crystal, symmetry, case, method, remark, result
normal In-O bond near the amorphous SiO2/amorphous InGaZnO4 interface (model 2), -, "0.4 Å into the amorphous SiO2 from interface 1, total charge 0, reaction: among the atoms of In-O + HCl, a step that breaks In-O, In-O and In-O and forms In-O, In-O, In-Cl and Zn-O", HISS, "one path at one site in one model; a more direct path may be much lower; an end point may not be fully relaxed; may include a change elsewhere in the stack; more than one step, with one saddle converged; the path dips below its end; not checked against measurements", reverse barrier 0.59 eV
3C-CSi, -, "La_Si, q = -1, defect density 1×10²⁰ cm⁻³, without phonon-carrier scattering", HSE06 (partly with r²SCAN force constants) + T-matrix and Boltzmann transport, "the same calculation in r2SCAN missed its lab check on dopants that give free carriers; the defect's scattering is probably a little low; from a small supercell, whose images affect the defect strongly", defect contribution to the mean phonon scattering rate at 2 THz 5.6 ns⁻¹; defect contribution to the mean phonon scattering rate at 3 THz 840 ns⁻¹; defect contribution to the mean phonon scattering rate at 4 THz 140 ns⁻¹; defect contribution to the mean phonon scattering rate at 6 THz 69 ns⁻¹; defect contribution to the mean phonon scattering rate at 8 THz 110 ns⁻¹; defect contribution to the mean phonon scattering rate at 12 THz 84 ns⁻¹
gaseous SiH3(CH2Ph), -, name: (benzyl)silane, ωB97M-V//ωB97X-D3(BJ), -, contribution of carbon 2p atomic orbitals to the molecular orbital that loses an electron on vertical ionization 92 %; r_rms of the orbital vacated on vertical ionisation 2.1 Å
Ca3Ge4Ir4, #217, at the r2SCAN equilibrium geometry, HSE06 + Boltzmann transport with a constant relaxation time, the same calculation in r2SCAN missed its lab check on Hall coefficients for a constant mean free path, ordinary low-field Hall coefficient R_H at 295 K (negative for electrons) -16.0 ×10⁻¹⁰ m³/C
the reaction TiCpCl3* + AlI3* → TiCpCl2* + AlClI3* on Al-terminated γ-TiAl(110), -, -, harmonic transition-state theory on rev-vdW-DF2, "this method missed its lab check on barriers; a bond is so stretched that an adsorbate may be little more than its pieces; the surface itself rearranges; the program warned about an electronic state; close to its periodic image, so may depend on the cell's size; only an estimate, as no saddle converged; a reactant or product has no intact minimum; further bonds break past the saddle", "lg(k_rev/s⁻¹) at 300 °C, site-normalised, unit coverages 7.5"
amorphous In-Ga-Zn oxide (In:Ga:Zn = 5:1:3), -, "O atom (bonded to 4 In at 2.13 to 2.30 Å), defect-free, quenched sample 2", r²SCAN with semicore states, such values missed their lab check; a learned potential made the glass, ¹⁷O quadrupole coupling constant (C_Q) -2.77 MHz
β-Si3N4(0001) with 6.0 NH2 and 6.0 NH per nm², -, "band of the antisymmetric N-H stretch of weakly hydrogen-bonded NH2 bonded to Si (3 modes per cell) at the reacting site before the step N-H* + Hf(OMe)4 → N-Hf(OMe)3* + MeOH, 1.5 nm² cell", DFT (PBEsol), -, ⟨d⟩ of the stretching bonds 1.023 Å
amorphous phase of In-Ga-Zn-O with 4:1:1 cation stoichiometry, -, "O atom (bonded to 3 In and 1 Ga; 3.35 Å from the defect) at an O vacancy (charge 0; the missing O was bonded to 3 In and 1 Zn; nearest metals In at 1.9 Å, In at 2.0 Å, In at 2.4 Å, Zn at 2.7 Å and Ga at 3.6 Å)", DFT (r2SCAN), such values missed their lab check; a learned potential made the glass; it may ionize in a larger cell, ¹⁷O quadrupole coupling constant (C_Q) -3.22 MHz; asymmetry parameter of the nuclear quadrupole interaction 0.70
GaN (P63mc) with Ge on 6.25% of the N sites (2.7×10²¹ cm⁻³), -, "periodic array of neutral dopants, at the undoped r2SCAN lattice, no spin-orbit coupling", DFT (r2SCAN), not checked against measurements; the valence band edge is ill-defined, computed mean energy of the third-lowest majority-spin impurity band in the gap (above the valence band edge) 1.36 eV; computed bottom of the third-lowest majority-spin impurity band in the gap (above the valence band edge) 0.72 eV; computed top of the third-lowest majority-spin impurity band in the gap (above the valence band edge) 1.92 eV; filling of the third-lowest majority-spin impurity band in the gap 79 %; share on Ge of the third-lowest majority-spin impurity band in the gap 33 %; share on Ge's neighbors of the third-lowest majority-spin impurity band in the gap 29 %
Al, #225, "Co_Al-O_i pair, 108-site cell, d_pair = 4.41 Å, 1 host neighbor in common, CN(O–Al) = 4", RPBE on rescaled r²SCAN geometries, "not checked against measurements; takes r2SCAN's k-mesh correction, which is too large for this functional; too high if the lone guest has a lower state with a moment; may not be converged with the k-mesh", binding energy (positive for attraction) 0.042 eV
alpha-GeSe, -, In_Ge, r²SCAN+rVV10 with HSE06 band edges, this method missed its lab check, (0/-1) thermodynamic transition level above the valence band edge 0.33 eV; (0/-1) thermodynamic transition level below the conduction band edge 1.03 eV
amorphous phase of In-Ga-Zn-O with 3:2:1 cation stoichiometry, -, "In atom (neighbours O at 2.00, 2.12, 2.16 and 2.19 Å; nearest metal Ga at 2.83 Å; 1.94 Å from the defect) at an O vacancy (charge +1; the missing O was bonded to 3 In and 1 Ga; nearest metals Ga at 1.5 Å, In at 1.9 Å, In at 2.3 Å, In at 2.9 Å and Ga at 3.7 Å)", LAK on r²SCAN geometries, a learned potential made the glass; this form is never the stable one in HSE06, local s spin magnetization inside the PAW sphere 0.026 electrons; p spin population ρ_p inside the atom's PAW sphere 0.047 electrons; net spin of d character in the atom's projector augmented-wave sphere 0.015 electrons
O vacancy with added N near the interface of amorphous HfO2 on monolayer WSe2, -, "depth in a-HfO2 = 2.0 Å, relative to interface 1", HISS, one site in one model; not checked against measurements, "detachment energy of nitrogen as a free atom, with the charge state staying at 0 6.23 eV"
non-crystalline SiO2 with 4.1 surface OH groups per square nanometer, -, "reaction O-H* + HfCp2Cl2 → O-Hf(C5H5)Cl2* + CpH (HfCp2Cl2 = dichlorobis(cyclopentadienyl)hafnium), supercell area of 1.45 nm²", ωB97M-V//r²SCAN+rVV10, r2SCAN+rVV10 missed its lab check on barriers; a higher saddle may lie on the way; one patch of a glass that a learned potential made; the slab has a lower form, TS energy relative to separated reactants 0.19 eV
gaseous MoOCl(OEt), -, name: chloro(ethoxo)oxomolybdenum, ωB97M-V//ωB97X-D3(BJ), not checked against measurements, vertical ionization energy 8.61 eV; adiabatic ionization potential 8.18 eV; vertical electron affinity (VEA) 1.41 eV; adiabatic electron affinity EA_ad 1.59 eV; vertical detachment energy of the anion 1.73 eV
wurtzite AlN, P63mc, "Ge on N's site, net spin 0 μB at charge +5 and 1 μB at charge +4", DD-r²SCAN, one charge is never the lowest (negative U); an unsure charge correction, mass-weighted displacement ΔQ between charge states +5 and +4 8.71 amu^½ Å; maximum atomic displacement between charge states +5 and +4 0.85 Å